Simulation summary

AgAuCd2Sb2 in P-4m2; DFT (LDA) (remark: doubtful: it includes the strain energy of another functional's geometry); energy relative to the composition-weighted average of AuCdSb and AgCdSb in their F-43m forms 1.096 meV atom⁻¹
SnSi7 in P3m1, Mg substituting for Si (site 1 of 7), 1 in 28; DFT (PBEsol); lattice constant a 3.917 Å; c-axis lattice parameter 13.19 Å; average of the 4 shortest interatomic distances from the doping site 2.559 Å; change in average atomic volume 1.638 %